Calculations on RbLiZnSe2 (I-4m2) with r2SCAN meta-GGA yield a mass density of 4.299 g cm⁻³, an average nearest-neighbour interatomic distance of 2.738 Å, a lattice constant a of 4.149 Å, a c of 14.17 Å and an average of the 4 shortest interatomic distances from the Se site of 2.519 Å. Calculations on Sn2Bi2STe4 (P-3m1) with r2SCAN+rVV10 yield a mass density of 6.960 g cm⁻³, an average nearest-neighbour interatomic distance of 3.032 Å, a lattice constant a of 4.350 Å, a c of 17.44 Å and an average of the 6 shortest interatomic distances from the Bi site of 3.157 Å. With r2SCAN meta-GGA, we obtain for Sb4GaP4As (Imm2) a mass density of 4.714 g cm⁻³, an average nearest-neighbour interatomic distance of 2.568 Å, a lattice constant a of 3.846 Å, a cell length b of 3.866 Å, a c of 35.80 Å and an average of the 4 shortest interatomic distances from the Sb site of 2.706 Å. Calculations on Hf3C (Immm) with r2SCAN meta-GGA yield a mass density of 12.44 g cm⁻³, an average nearest-neighbour interatomic distance of 2.256 Å, a lattice constant a of 3.311 Å, a cell length b of 4.502 Å, a c of 9.810 Å and an average of the 2 shortest interatomic distances from the Hf site of 2.258 Å. Calculations on WTaS2Se2 (P-6m2) with r2SCAN+D3(BJ) yield a mass density of 8.141 g cm⁻³, an average nearest-neighbour interatomic distance of 2.498 Å, a lattice constant a of 3.303 Å, a c of 12.67 Å and an average of the 6 shortest interatomic distances from the Ta site of 2.560 Å. Calculations on Y3Au2Zn (P4/mmm) with DFT (PBEsol) yield a mass density of 9.069 g cm⁻³, an average nearest-neighbour interatomic distance of 3.054 Å, a lattice constant a of 3.541 Å, a c of 10.60 Å and an average of the 8 shortest interatomic distances from the Zn site of 3.052 Å. With r2SCAN meta-GGA, we obtain for Mg3CdTeS3 (R3m) a mass density of 3.300 g cm⁻³, an average nearest-neighbour interatomic distance of 2.523 Å, a lattice constant a of 8.369 Å, a c of 10.18 Å, a mean separation ⟨d⟩ between tellurium and its 4 closest neighbors of 2.722 Å and a mean separation ⟨d⟩ between sulfur and its 4 closest neighbors of 2.508 Å. With r2SCAN meta-GGA, we obtain for CaAuSi (P4/nmm) a mass density of 6.773 g cm⁻³, an average nearest-neighbour interatomic distance of 2.792 Å, a lattice constant a of 4.332 Å, a c of 6.928 Å and an average of the 4 shortest interatomic distances from the Au site of 2.623 Å. With r2SCAN meta-GGA, we obtain for Sc2HfAlC (P4/mmm) a mass density of 5.710 g cm⁻³, an average nearest-neighbour interatomic distance of 2.420 Å, a lattice constant a of 4.466 Å, a c of 4.482 Å and an average of the 2 shortest interatomic distances from the Hf site of 2.241 Å. With DFT (PBEsol), we obtain for Sn3Pb (Pm-3m) a mass density of 8.543 g cm⁻³, an average nearest-neighbour interatomic distance of 3.383 Å, a lattice constant a of 4.784 Å, a mean separation ⟨d⟩ between lead and its 12 closest neighbors of 3.383 Å and a mean separation ⟨d⟩ between tin and its 12 closest neighbors of 3.383 Å. With r2SCAN meta-GGA, we obtain for Cs2HfCl4Br2 (I4/mmm) a mass density of 4.082 g cm⁻³, an average nearest-neighbour interatomic distance of 2.784 Å, a lattice constant a of 7.589 Å, a c of 10.54 Å and an average of the 12 shortest interatomic distances from the Cs site of 3.776 Å. With r2SCAN meta-GGA, we obtain for ScTiCuGa (P4mm) a mass density of 5.762 g cm⁻³, an average nearest-neighbour interatomic distance of 2.706 Å, a lattice constant a of 3.135 Å, a c of 6.628 Å and an average of the 12 shortest interatomic distances from the Cu site of 2.853 Å. With r2SCAN meta-GGA, we obtain for Rb2CdZrO4 (I-4) a mass density of 4.558 g cm⁻³, an average nearest-neighbour interatomic distance of 2.226 Å, a lattice constant a of 6.195 Å, a c of 8.326 Å and an average of the 4 shortest interatomic distances from the Rb site of 2.883 Å. With r2SCAN meta-GGA, we obtain for NbNi3 (P63/mmc) a mass density of 9.282 g cm⁻³, an average nearest-neighbour interatomic distance of 2.498 Å, a lattice constant a of 5.092 Å, a c of 4.287 Å and an average of the 12 shortest interatomic distances from the Ni site of 2.569 Å. With r2SCAN meta-GGA, we obtain for Ba3SiSe3SO (Cm) a mass density of 4.443 g cm⁻³, an average nearest-neighbour interatomic distance of 2.379 Å, a lattice constant a of 8.828 Å, a cell length b of 9.646 Å, a c of 6.417 Å and a β (conventional cell) of 97.31 deg. Calculations on Lu2Sc2S3O4 (Amm2) with HSE06 hybrid DFT yield a mass density of 6.032 g cm⁻³, an average nearest-neighbour interatomic distance of 2.173 Å, a lattice constant a of 7.953 Å, a cell length b of 3.593 Å, a c of 11.56 Å and a mean separation ⟨d⟩ between lutetium and its 4 closest neighbors of 2.206 Å. Calculations on platinum digermanide (PtGe2) (Fm-3m) with r2SCAN meta-GGA yield a mass density of 10.38 g cm⁻³, an average nearest-neighbour interatomic distance of 2.605 Å, a lattice constant a of 6.016 Å and an average of the 4 shortest interatomic distances from the Ge site of 2.605 Å. With r2SCAN meta-GGA, we obtain for Cu2ZnSiO4 (C2/m) a mass density of 5.713 g cm⁻³, an average nearest-neighbour interatomic distance of 1.837 Å, a lattice constant a of 11.36 Å, a cell length b of 2.815 Å, a c of 5.222 Å and a β (conventional cell) of 98.06 deg. Calculations on HfZrCuZn (P4mm) with r2SCAN meta-GGA yield a mass density of 9.451 g cm⁻³, an average nearest-neighbour interatomic distance of 2.797 Å, a lattice constant a of 3.219 Å, a c of 6.761 Å and an average of the 14 shortest interatomic distances from the Cu site of 3.011 Å. Calculations on LaIrGa5 (P4/mmm) with r2SCAN meta-GGA yield a mass density of 8.272 g cm⁻³, an average nearest-neighbour interatomic distance of 2.723 Å, a lattice constant a of 4.409 Å, a c of 7.020 Å and an average of the 8 shortest interatomic distances from the Ir site of 2.569 Å. Calculations on Al2GeO5 (Cmcm) with r2SCAN meta-GGA yield a mass density of 4.353 g cm⁻³, an average nearest-neighbour interatomic distance of 1.826 Å, a lattice constant a of 3.580 Å, a cell length b of 9.339 Å, a c of 9.429 Å and an average of the 6 shortest interatomic distances from the Ge site of 1.903 Å. With r2SCAN meta-GGA, we obtain for Fr2CuAgTiTe4 (C222) a mass density of 6.064 g cm⁻³, an average nearest-neighbour interatomic distance of 2.940 Å, a lattice constant a of 6.534 Å, a cell length b of 15.65 Å, a c of 6.297 Å and a mean separation ⟨d⟩ between copper and its 4 closest neighbors of 2.625 Å. With r2SCAN meta-GGA, we obtain for ScNi4In (Cmmm) a mass density of 7.655 g cm⁻³, an average nearest-neighbour interatomic distance of 2.474 Å, a lattice constant a of 4.812 Å, a cell length b of 8.759 Å, a c of 4.061 Å and an average of the 8 shortest interatomic distances from the In site of 2.565 Å. With HSE06+D3, we obtain for ordered Hf0.25Zr0.75Cl2 (R3m) a mass density of 4.743 g cm⁻³, an average nearest-neighbour interatomic distance of 2.566 Å, a lattice constant a of 6.712 Å, a c of 19.80 Å, a mean separation ⟨d⟩ between zirconium and its 6 closest neighbors of 2.585 Å and a mean separation ⟨d⟩ between hafnium and its 6 closest neighbors of 2.556 Å.